* Li2HgSiTe4 (space group I-4, No. 82), wavelength: 2090: crystal optics for second-harmonic generation (r2SCAN's bands, shifted to HSE06's gap) Δn(2090 nm) 0.130, shortest phase-matched second-harmonic wavelength 765 nm